DFT results

AgInTeSe in I2$_1$2$_1$2$_1$ / r2SCAN with spin-orbit coupling / valley splitting Δ$_v$ of the valence band edge at the r²SCAN level: 0.000 meV
(1 1 2) Ni$_4$FeS$_4$ surface in I$\bar{4}$2m / r²SCAN / E$_{surf}$: 0.59 J/m2
Y$_2$Ir$_2$Cu in Immm / r²SCAN / formation energy per atom: -0.71 eV per atom
(0 1 1) Bi$_4$As$_3$Se surface in Pm / r2SCAN+rVV10 / E$_{surf}$: 0.43 J/m2
(1 0 1) La$_2$C$_2$Se surface in C2/c, slab: large / the study of adsorption in HSE06+D4 (starting from r2SCAN's structures) / Cl adsorption energy (HSE06+D4): -2.35 eV
Ca3Bi2Te6 in R-3m / r2SCAN+rVV10 / formation energy per atom: -1.16 eV per atom
(10$\bar{1}$1) CeCuIn surface in P$\bar{6}$2m / r²SCAN / E$_{surf}$: 1.13 J/m2
Ge3Se2S in C2/m / r²SCAN / V/N: 21.4 A^3/atom
Ca$_2$MgMoO$_6$ in P2$_1$/c / r²SCAN / G-modulus: 86 GPa / Young modulus: 215 GPa
Zn4CsP3 in P4/mmm / HSE06 / computed band-gap energy: 0.89 eV
(0 1 1) Rh$_3$Si$_4$ surface in Pnma / r²SCAN / E$_{surf}$: 1.52 J/m2
MgRuO$_4$ in Cmcm / r²SCAN / largest atom-resolved magnetic moment: 0.76 μB / μ_0M_s: 0.00 T / E(lowest non-FM order) − E(FM): -12 meV per magnetic atom
Cu$_2$CdSn$_3$S$_8$ in R$\bar{3}$m / r2SCAN+rVV10 / magnetic moment: 0.00 μ_B/atom
Y$_{35}$ScMo$_6$O$_{72}$ in P1 / r²SCAN / crystallographic density D$_x$: 5.30 g/cm3 / formation energy with respect to competing phases: 3 meV atom⁻¹ / E$_{coh}$: 6.95 eV per atom
(3 1 0) V$_4$Zn$_5$ surface in I4/mmm / r²SCAN / WF: 3.66 eV
CrTi7S24 in Cm / r2SCAN+rVV10 (remark: the magnetic order is undecided) / magnetic moment: 0.06 μ_B/atom